Calculated properties

cyclo-C(CCH3)CHCH(O)CHCH adsorbed on Ru(10-11) by r2SCAN+rVV10//rev-vdW-DF2 (remark: the same calculation in rev-vdW-DF2 missed its lab check) => formation energy (against CH4(g), H2O(g) and H2(g)) 5.94 eV
an isolated pair of neutral Rb and I atoms, lowest electronic state found, spin-unrestricted by scalar-relativistic LDA (remark: unlike r2SCAN's) => net number of unpaired spins (0.5 Å apart) 4, net number of unpaired spins (1.4 Å apart) 0.00
β-Si3N4(0001) with surface densities of 6.0 nm⁻² for NH2 and 6.0 nm⁻² for NH, band of the N-H stretch of weakly hydrogen-bonded NH bonded to two Si (one mode per cell) at the reacting site after the step N-H* + SiH3(NiPr2) → N-SiH3* + HNiPr2, 1.5 nm² cell by rev-vdW-DF2 (remark: the product may have lower forms) => mean length of the stretching bonds 1.028 Å
O-deficient site (V_O) with 2 F added, close to the a-HfO2/a-InGaZn4O7 interface, 6.7 Å into the amorphous InGaZn4O7 from interface 1 by HSE (remark: one site in one model) => net spin moment (charge state 0) 0.00 μB
CuAu-I Ga0.5Al0.5As, B at an interstitial site (B_i), an ordered alloy by DD-RSH-CAM (remark: a lower state may be missing; this method missed its lab check) => transition level above valence band (+1/-1) 1.35 eV, transition level below conduction band (+1/-1) 0.68 eV
Mo(CH3NCH2)* → Mo* + CH3NCH2* step on silicon-terminated Mo3Si(110) by rev-vdW-DF2 => Mo-N distance in the transition state (breaking bond) 2.86 Å, magnitude of the transition state's imaginary frequency (rigid slab) 80 cm-1, net Bader charge on the adsorbate in the transition state -0.73 e, zero-point correction to the forward barrier -0.03 eV
bare amorphous InGaZnO4, C atom (in C6H18N3Si; bonded to 3 H and N; C-N 1.48 Å) of reacted SiH(NMe2)3 (split into C6H18N3Si (on O and Zn) and H (on Ga)), coverage 0.86 per nm² by HSE06 ΔSCF on r2SCAN+rVV10 geometries (remark: not checked against measurements; one small patch, and a learned potential made the glass; other products may be lower) => core-level C 1s binding-energy shift (relative to C bonded to 3 H and N in gaseous SiH(NMe2)3) 0.85 eV
bond breaking in a free BaF molecule to give neutral Ba and F atoms by CCSD(T)//ωB97X-D3(BJ) (remark: not checked against measurements) => bond dissociation energy at 0 K 5.88 eV
Zn-V co-doped h-BN-like AlN (4.17% Zn, 2.08% V of cation sites), constrained to be planar, stress-free, one quasi-random Al45Zn2VN48 cell by LDA (remark: not checked against measurements) => energy relative to the wurtzite phase 173.3 meV per formula unit
amorphous In-Ga oxide (In:Ga = 1:1), O atom (bonded to 3 In; 3.91 Å from the defect) at interstitial H (charge +1; as a hydroxyl; nearest metals Ga at 2.3 Å, Ga at 2.3 Å, Ga at 2.5 Å, Ga at 2.9 Å and In at 3.2 Å) by LAK on r2SCAN geometries (remark: such values missed their lab check; a learned potential made the glass) => quadrupole coupling C_Q of ¹⁷O 4.82 MHz
gas-phase dissociative ionization e⁻ + AlMeF2 → AlMeF + F⁺ + 2 e⁻ by B2GP-PLYP-D3(BJ)//ωB97X-D3(BJ) (remark: not checked against measurements) => thermochemical threshold energy at 0 K 24.14 eV
NbSi2 (No. 180), 0.2 at.% excess Nb by RPBE + dilute-defect thermodynamics (remark: the same calculation in r2SCAN missed its lab check on diffusion in compounds; a lower path may exist) => effective activation energy at 300 °C of diffusion by the Nb vacancy, formation plus migration (in the basal plane) 8.75 eV, effective activation energy at 300 °C of diffusion by the Nb antisite-vacancy pair, formation plus migration (in the basal plane) 2.16 eV, effective activation energy at 300 °C of diffusion by the Si antisite-vacancy pair, formation plus migration (in the basal plane) 14.26 eV, effective activation energy at 300 °C of diffusion by the divacancy, formation plus migration (in the basal plane) 7.59 eV, effective activation energy at 300 °C of diffusion by the Nb interstitial, formation plus migration (in the basal plane) 4.66 eV
non-defect O atom near the interface of a-InGaZnO4 with an a-Al2O3 overlayer, 1.2 Å into the amorphous Al2O3 from interface 1, total charge +1, reaction: O-H → H on another O, sought towards the channel's middle by r2SCAN + transition-state theory with a kT/h prefactor (remark: one path at one site in one model; the products have a lower arrangement; not checked against measurements) => log10 of the zero-point-corrected reverse rate per second (at 125 °C) 2.0, log10 of the zero-point-corrected reverse rate per second (at 400 °C) 6.7
clean Rh(111) surface, surface Rh atom (bonded to 9 Rh, and to N of the adsorbate; 0.1 Å above the adsorbate-free surface's top heavy atom) beside intact adsorbed MeNH2, coverage 1.01 per nm² by r2SCAN+rVV10 => shortest bond length Rh-Rh 2.69 Å, longest bond length Rh-Rh 2.73 Å, bond length Rh-N (to the adsorbate) 2.13 Å
zb-AlN:Mg,Mo with Mg on 25% and Mo on 8.33% of cation sites, stress-free, one quasi-random Al32Mg12Mo4N48 cell by r2SCAN+rVV10 (remark: not checked against measurements) => energy relative to the wurtzite phase 8.3 meV per formula unit
Ta(CO) adsorbate on an ε-TaN(10-11) slab with N termination by rev-vdW-DF2 => net Bader charge on the adsorbate -0.04 e, work function change on adsorption (one adsorbate per 1.12 nm²) -0.17 eV, highest harmonic wavenumber of the adsorbate 1161 cm-1
4H-SiC, Ge on the C site (GeC), 4H polytype, hexagonal (h) C site, charge +1, 1 unpaired electron, no free-carrier scattering, 1e20 defects/cm³ by PBEsol (partly with r2SCAN force constants) + T-matrix and Boltzmann transport (remark: the same calculation in r2SCAN missed its lab check on dopants that give free carriers; leaves out scattering by the defect's spin or reorientation; rough, as its electronic state depends on the k-points; sensitive to a small gap between the defect's levels) => mean phonon-defect scattering rate from the mass change alone (2 THz) 0.45 ns⁻¹, mean phonon-defect scattering rate from the mass change alone (3 THz) 2.9 ns⁻¹, mean phonon-defect scattering rate from the mass change alone (4 THz) 14 ns⁻¹, mean phonon-defect scattering rate from the mass change alone (6 THz) 220 ns⁻¹, mean phonon-defect scattering rate from the mass change alone (8 THz) 88 ns⁻¹, mean phonon-defect scattering rate from the mass change alone (12 THz) 65 ns⁻¹
aqueous oxidation of the Ge-H bond of GeH(GeH3)2-H (a cluster model of germanium) by H2O2 with F⁻, 3 further explicit waters, etchant at 1 mol/L, its parts already together, one-step oxidation by PBE0-D3(BJ)/SMD//B3LYP-D4 (remark: this method missed its lab check) => Gibbs energy of the reactant complex relative to the separated reactants (25 °C) 19.4 kJ/mol, Gibbs energy of the transition state relative to the separated reactants (Ge-O forms, H-O forms, Ge-H breaks, O-O breaks and H transfer, 25 °C) 128.9 kJ/mol, Gibbs energy of the product complex relative to the separated reactants (25 °C) -330.9 kJ/mol
Si0.75Ge0.25(001) 2×1 surface with spectator H adatoms away from the reaction site, reaction Cl* + H* → HCl(g) (recombinative desorption) at the two atoms of one dimer (Si-Cl and Si-H), 2.41 nm² cell by r2SCAN+rVV10 (remark: this method missed its lab check on barriers; no saddle was found; one random arrangement of the alloy) => activation barrier 3.04 eV
hydroxylated monoclinic ZrO2(-111), with 4.5 bridging OH per nm², carrying the product of O-H* + Ru(EtCp)2 → O-Ru(EtCp)* + EtCpH, reaction Ru(EtCp)* + H2 → RuH* + EtCpH, 1.33 nm² cell by rev-vdW-DF2//r2SCAN+rVV10 (remark: not checked against measurements; a lower path may exist; the precursor's own reaction is doubtful) => activation barrier (from the adsorbed state) 1.17 eV, transition-state energy (relative to the separated reactants) 1.04 eV
hydroxylated (0001) face of α-phase Al2O3 carrying 15.3 × 10¹⁴ bridging OH/cm², etch step *Al + *OH + HF(g) → *Al-F + H2O(g) (HF turning OH into H2O), 1.37 nm² cell by r2SCAN+rVV10 => length of the new Al-F bond in the product 1.79 Å
AlH2(N(CH3)3) adsorbed on W(110) by rev-vdW-DF2 (remark: some starts fell apart, so it may be short-lived) => shortest bond from adsorbate Al to surface W 2.59 Å, shortest bond from adsorbate H to surface W 1.85 Å, Al-N bond length within the adsorbate 2.00 Å, C-N bond length within the adsorbate 1.49 Å, longest Al-H bond length within the adsorbate 1.84 Å
La3Tl5 (No. 63), r2SCAN structure, axes b < a < c by r²SCAN => ballistic conductance per area (across the (001) plane) 0.232 ×10¹⁵ S/m², ballistic conductance per area (across the (100) plane) 0.245 ×10¹⁵ S/m², ballistic conductance per area (across the (010) plane) 0.211 ×10¹⁵ S/m², ballistic conductance per area (across the (110) plane) 0.226 ×10¹⁵ S/m², ballistic conductance per area (across the (101) plane) 0.236 ×10¹⁵ S/m², ballistic conductance per area (across the (011) plane) 0.235 ×10¹⁵ S/m²
layer-ordered wurtzite AlN with dopants filling adjoining basal planes in succession (Mg on 25% and Zr on 25% of all cation sites), stress-free, Al24Mg12Zr12N48 cell by HSE (remark: the same calculation in r2SCAN+rVV10 missed its lab check) => optical permittivity perpendicular to c 5.04, optical permittivity along c 5.02